{"compound": "gaseous IF5", "system": "name: iodine pentafluoride", "method": "binary-encounter-Bethe (BEB) theory on G0W0 levels//ωB97X-D3(BJ)", "remark": "not checked against measurements", "electron-impact TICS at 15 eV [Å²]": 0.0695, "electron-impact TICS at 20 eV [Å²]": 1.19, "electron-impact TICS at 30 eV [Å²]": 4.11, "electron-impact TICS at 50 eV [Å²]": 7.40, "electron-impact TICS at 70 eV [Å²]": 8.82, "electron-impact TICS at 100 eV [Å²]": 9.49}
{"compound": "gaseous O2CH", "system": "name: the neutral radical of the formato ligand", "method": "binary-encounter-Bethe (BEB) theory on G0W0 levels//ωB97X-D3(BJ)", "remark": "not checked against measurements", "electron-impact TICS at 15 eV [Å²]": 0.250, "electron-impact TICS at 20 eV [Å²]": 1.00, "electron-impact TICS at 30 eV [Å²]": 2.56, "electron-impact TICS at 50 eV [Å²]": 4.16, "electron-impact TICS at 70 eV [Å²]": 4.74, "electron-impact TICS at 100 eV [Å²]": 4.92}
{"compound": "gaseous PO2H", "system": "name: hydridodioxophosphorus", "method": "binary-encounter-Bethe (BEB) theory on G0W0 levels//ωB97X-D3(BJ)", "remark": "not checked against measurements", "electron-impact TICS at 15 eV [Å²]": 0.280, "electron-impact TICS at 20 eV [Å²]": 1.42, "electron-impact TICS at 30 eV [Å²]": 3.38, "electron-impact TICS at 50 eV [Å²]": 5.27, "electron-impact TICS at 70 eV [Å²]": 5.89, "electron-impact TICS at 100 eV [Å²]": 5.99}